Simulation summary

tetragonal TaMn₄Al₃ (P4/mmm), (1 1 0)-oriented surface, thickness t = 6.3 Å
functional: HSE06 hybrid DFT
remark: doubtful: it includes the strain energy of another functional's geometry
E_surf: 1.62 J m⁻²

orthorhombic AgCu₂GaS₄ (Pmn2₁), (1 1 0)-oriented surface, thickness t = 9.7 Å
functional: HSE06 hybrid DFT
remark: doubtful: it includes the strain energy of another functional's geometry
E_surf: 0.22 J m⁻²

beta-PtO2 (Pnnm), (110) surface, 12.7 Å film
functional: DFT (PBEsol)
E_surf: 1.28 J m⁻²

tetragonal V₂Mo (I4/mmm), (1 1 0)-oriented surface, thickness t = 10.6 Å
functional: SevenNet-0 (machine-learned potential)
E_surf: 2.97 J m⁻²

monoclinic ThTlTe₂Br (P2₁/m), (0 1 0)-oriented surface, thickness t = 4.4 Å
functional: r2SCAN meta-GGA
E_surf: 0.28 J m⁻²

ZrIrSi (Pnma), (100) surface, 6.5 Å film
functional: r²SCAN+SOC
remark: doubtful: it includes the strain energy of another functional's geometry
E_surf: 2.57 J m⁻²

CdZn4SSe4 (I-4m2), (100) surface, 4.0 Å film
functional: DFT (PBEsol)
E_surf: 0.34 J m⁻²

hexagonal PdNiGe (P6̄2m), (101̄0)-oriented surface, thickness t = 21.5 Å
functional: r²SCAN+rVV10
remark: doubtful: it includes the strain energy of another functional's geometry
E_surf: 1.92 J m⁻²

hexagonal ScNi₂Sb (P6₃/mmc), (101̄0)-oriented surface, thickness t = 10.9 Å
functional: r²SCAN+rVV10
E_surf: 2.12 J m⁻²

PdIrTe3 (Cmc21), (110) surface, 8.0 Å film
functional: DFT-LDA
remark: doubtful: it includes the strain energy of another functional's geometry
E_surf: 1.01 J m⁻²

orthorhombic GaO (Immm), (0 1 0)-oriented surface, thickness t = 9.9 Å
functional: HISS
remark: doubtful: it includes the strain energy of another functional's geometry
E_surf: 0.56 J m⁻²

trigonal K₂CuIrH₆ (P3̄m1), (112̄0)-oriented surface, thickness t = 11.3 Å
functional: MACE-MPA-0 (machine-learned potential)
E_surf: 0.32 J m⁻²

trigonal FeCo₄Ni (P3m1), (112̄0)-oriented surface, thickness t = 4.9 Å
functional: HSE06 hybrid DFT
remark: doubtful: it includes the strain energy of another functional's geometry
E_surf: 1.47 J m⁻²

SrTiF6 (R-3m), (11-20) surface, 7.2 Å film
functional: HISS
remark: doubtful: it includes the strain energy of another functional's geometry
E_surf: 0.08 J m⁻²

tetragonal PdTl₂ (I4/mcm), (1 0 1)-oriented surface, thickness t = 6.5 Å
functional: PET-OMat-S (machine-learned potential)
E_surf: 0.38 J m⁻²

cubic YScIrZn (F4̄3m), (1 1 0)-oriented surface, thickness t = 9.5 Å
functional: r²SCAN+SOC
remark: doubtful: it includes the strain energy of another functional's geometry
E_surf: 1.21 J m⁻²

tetragonal Mg₅La₂Y (I4/mmm), (1 1 0)-oriented surface, thickness t = 12.9 Å
functional: r²SCAN+SOC
remark: doubtful: it includes the strain energy of another functional's geometry
E_surf: 0.88 J m⁻²

cubic MgZrPdCu (F4̄3m), (1 1 0)-oriented surface, thickness t = 6.8 Å
functional: r2SCAN meta-GGA
E_surf: 1.46 J m⁻²

rhombohedral Pb₃Sn₂STe₄ (R3m), (112̄0)-oriented surface, thickness t = 8.9 Å
functional: DFT-LDA
remark: doubtful: it includes the strain energy of another functional's geometry
E_surf: 0.44 J m⁻²

monoclinic Zr₆C₃N₂ (C2/m), (1 1 0)-oriented surface, thickness t = 14.1 Å
functional: DFT (PBEsol)
E_surf: 2.64 J m⁻²

Ir2PtGe4 (C2/m), (001) surface, 5.6 Å film
functional: DFT (PBEsol)
E_surf: 1.46 J m⁻²

monoclinic Ba₄PtAg₂ (C2/m), (1 1 0)-oriented surface, thickness t = 4.5 Å
functional: r²SCAN+D3(BJ)-ATM
E_surf: 0.61 J m⁻²

tetragonal ThFe₂Si₂ (I4/mmm), (1 0 0)-oriented surface, thickness t = 8.0 Å
functional: DFT (PBEsol)
E_surf: 2.39 J m⁻²

rhombohedral ordered PbSe₀.₄Te₀.₆ (R3̄m), (112̄0)-oriented surface, thickness t = 4.5 Å
functional: HSE06 hybrid DFT
E_surf: 0.18 J m⁻²

tetragonal Rh₈Ni (I4/mmm), (1 1 0)-oriented surface, thickness t = 11.3 Å
functional: HSE03
remark: doubtful: it includes the strain energy of another functional's geometry
E_surf: 2.52 J m⁻²

tetragonal GaAl₄As₄Sb (I4̄m2), (1 0 0)-oriented surface, thickness t = 6.1 Å
functional: HSE06 hybrid DFT
E_surf: 0.77 J m⁻²

trigonal ordered Al₀.₅Ga₀.₅N (P3m1), (112̄0)-oriented surface, thickness t = 7.9 Å
functional: PET-OMAD-S+D3(BJ) (machine-learned potential)
E_surf: 2.53 J m⁻²

tetragonal TaNiAl₂ (P4/mmm), (1 1 0)-oriented surface, thickness t = 6.0 Å
functional: HSE03+SOC
remark: doubtful: it includes the strain energy of another functional's geometry
E_surf: 2.10 J m⁻²

LaPdZnGe2 (I-4m2), (100) surface, 4.2 Å film
functional: PET-OMAD-S (machine-learned potential)
E_surf: 1.13 J m⁻²

cubic Fr₂KYBr₆ (Fm3̄m), (1 1 0)-oriented surface, thickness t = 12.4 Å
functional: SG4
remark: doubtful: it includes the strain energy of another functional's geometry
E_surf: 0.10 J m⁻²

tetragonal NaCuC₂ (P4/mmm), (1 1 0)-oriented surface, thickness t = 10.5 Å
functional: HISS
remark: doubtful: it includes the strain energy of another functional's geometry
E_surf: 0.18 J m⁻²

Au6AgIn3 (P21/m), (001) surface, 10.1 Å film
functional: DFT (PBEsol)
E_surf: 0.71 J m⁻²